Computed values

HSE06 hybrid DFT run on AlSb, Na_{Al} center (remark: this charge state isn't settled) finished: closest sodium–antimony distance, charge state +1 = 2.99 Å, Δr(Na) from the lattice site, q = +1 = 1.04 Å